Calculated properties

At the RPBE//r2SCAN+rVV10 level, a neutral Si atom on Al's site in clean (11-20) AlN (simulation box cross-sectional area: 1.07 nm2) (remark: r2SCAN+rVV10 missed its lab check; includes a rearrangement of the surface; the reference has a trapped carrier, so it depends on that one's depth) shows a segregation energy from the fifth atomic layer to the fourth atomic layer (negative if favourable) of -0.20 eV.